* alpha-quartz SiO2 [P3221], B on Si's site, charge +1, spin 1, about C2 symmetry, nucleus: O with 1 B at 1.47 Å and 1 Si at 1.69 Å, with the most spin, mean of 2 alike: r2SCAN on HSE06 geometries (remark: a lower, rearranged state exists; HSE06, which gave the structure, may spread the hole too far) ¹⁷O NQCC 8.31 MHz, integrated spin magnetization in the atom's Voronoi volume 0.494 electrons
* monoclinic HfO$_{2}$, substitutional Ti on the Hf site adjacent to a vacancy on the O sublattice, charge -1, spin 1/2, on the O site with 3 Hf at a mean 2.08 Å, about C1 symmetry, nucleus: O with 2 Hf at 2.02 to 2.09 Å and 1 Ti at 2.04 Å, 2.04 Å from the atom with the most spin: DD-PBE0 on HSE06 geometries (remark: the sign means little, as η is near 1) ¹⁷O NQCC 0.75 MHz
* α-Al$_{2}$O$_{3}$ [No. 167], substitutional Ge on the Al site, charge -2, spin 1/2, about C3 symmetry, nucleus: O with 3 Al at 1.80 to 1.88 Å and 1 Ge at 2.05 Å, 2.05 Å from the atom with the most spin, mean of 3 alike: r2SCAN on HSE06 geometries (remark: this charge is never the stable one) ¹⁷O NQCC -2.30 MHz, integrated spin magnetization in the atom's Voronoi volume 0.022 electrons